Calculated properties

Ba3In4Ge2 (space group C2/m) | r²SCAN | shear modulus: 25.2 GPa | Young's modulus: 61.2 GPa | Poisson ratio: 0.22 | density: 5.69 g/cm³ | hydrostatic bulk modulus: 33.9 GPa | universal anisotropy index: 0.53
C20H30N8O8 (space group P-1) | r2SCAN+rVV10 | volume: 9 Å³/atom
ScNiRh4Ga2 (space group P4/mmm) | r²SCAN | field gradient Vzz (Sc): 0.03 ×10²¹ V/m² | field gradient Vzz (Ni): 7.94 ×10²¹ V/m² | field gradient's asymmetry (Ni): 0.00 | quadrupole coupling size (Ni): 31.1 MHz | highest NQR line (Ni): 15.6 MHz | field gradient Vzz (Rh): 0.98 ×10²¹ V/m²
CaSnF6 (space group P312) | r²SCAN | nearest neighbours (Sn–F): 1.97 Å | nearest neighbours (Ca–F): 2.26 Å
Ba(H2Se)(SeH)2 (space group Pmc2_1) | r2SCAN+rVV10 | hole mass (along a): 2.0 m_e | hole mass (along c): 2.2 m_e | hole mass (along b): 5.0 m_e
LaFe2Al3 (space group P6/mmm) | r²SCAN | reflectance (450 nm): 48 % | reflectance (550 nm): 53 % | reflectance (633 nm): 54 % | reflectance (650 nm): 55 %
CsEu(CO3)2 (space group C2/c) | r²SCAN | electron density of states mass: 3.7 m_e | effective density of conduction states at 300 K: 1.8e+20 per cm³ | distance to the next conduction band of its spin: 0.00 eV | distance to the conduction bottom of the other spin: 4.12 eV | hole mass: 4.6 m_e | hole density of states mass: 3.1 m_e
AgInBr4 (space group P-42c) | r2SCAN+rVV10 | field gradient Vzz (Ag): -0.77 ×10²¹ V/m² | field gradient's asymmetry (Ag): 0.00 | field gradient Vzz (In): -2.77 ×10²¹ V/m² | field gradient's asymmetry (In): 0.47 | quadrupole coupling size (In): 51.7 MHz | highest NQR line (In): 8.46 MHz
RbPu2F7 (space group Cmmm) | r²SCAN | magnetisation: 0.58 T
La3RhIn5 (space group P-62m) | r²SCAN | states at the Fermi level per eV per atom of its element (La 5d): 0.54 | states at the Fermi level per eV per atom of its element (La 4f): 0.055 | states at the Fermi level per eV per atom of its element (Rh 4d): 0.39 | states at the Fermi level per eV per atom of its element (In 5s): 0.031 | states at the Fermi level per eV per atom of its element (In 5p): 0.33
Np2O4F (space group C2/m) | r2SCAN+U | volume: 14 Å³/atom
(NH3OH)Cl (space group P2_1/c) | r2SCAN+rVV10 | mean Bader charge (N): -0.62 e | mean Bader charge (H): 0.53 e | mean Bader charge (Cl): -0.73 e | mean Bader charge (O): -0.76 e
Cu3Sn4 (space group C2/m) | r²SCAN | mean Bader charge (Cu): -0.21 e | mean Bader charge (Sn): 0.16 e
NaLiBeF4 (space group Pnma) | r²SCAN | quadrupole coupling size (Li): 0.041 MHz | highest NQR line (Li): 0.021 MHz | field gradient Vzz (Be): -0.129 ×10²¹ V/m² | field gradient's asymmetry (Be): 0.54 | quadrupole coupling size (Be): 0.165 MHz | highest NQR line (Be): 0.086 MHz
GeVO4 (space group Cmmm) | r2SCAN+U shifted to the HSE06 gap | onset of direct absorption at 1 per μm: 3.00 eV | calculated onset above band gap: 0.03 eV | onset of direct absorption at 10 per μm: 3.06 eV | direct absorption at 589 nm: 0.00 per μm | efficiency of an ideal solar cell 0.5 μm thick by direct absorption: 4.2 %
SrSn2Ge2 (space group P-3m1) | r²SCAN | states at Fermi level with spin-orbit coupling: 0.22 per eV per atom
C12H12N2Te2 (space group P-1) | r2SCAN with spin–orbit coupling | valence spin splitting: 0.00 meV | valence spin splitting coefficient α: 0.00 eV Å | conduction spin splitting: 0.00 meV | conduction spin splitting coefficient α: 0.00 eV Å
MnCr2Se4 (space group C2/m) | r²SCAN | gap slope with pressure: -8.7 meV/GPa | calculated gap slope with log volume: 0.53 eV | calculated least direct gap slope with log volume: 0.54 eV | log moment slope with log volume: 0.36 | hydrostatic bulk modulus: 61.1 GPa
Bi(HSeO3)(SeO3) (space group Cc) | r2SCAN+rVV10 | field gradient Vzz (Bi): -35.2 ×10²¹ V/m² | field gradient's asymmetry (Bi): 0.19 | quadrupole coupling size (Bi): 359 MHz | highest NQR line (Bi): 59.7 MHz | field gradient Vzz (H): 2.80 ×10²¹ V/m² | field gradient's asymmetry (H): 0.15
Ba2Au7In (space group P-4m2) | r²SCAN | quadrupole coupling size (In): 132 MHz | highest NQR line (In): 22.0 MHz
RaNb2F11 (space group Ibam) | r²SCAN | site moments (Nb): 0.24 μB
Na3La2NpSe6 (space group C2/m) | r2SCAN+rVV10 | energy of formation: -1.9 eV/atom
RbLuSe2 (space group R-3m) | r2SCAN+rVV10 shifted to the HSE06 gap | refractive index at long wavelengths: 2.29 | electronic permittivity: 5.22 | refractive index at 589 nm: 2.42 | birefringence at long wavelengths: 0.096 | birefringence at 589 nm: 0.131 | Abbe number: 12
Fe3Pt (space group I4/mmm) | r²SCAN | resistivity times mean free path along worst axis: 9.86 ×10⁻¹⁶ Ω m² | spin polarisation of current: 53 %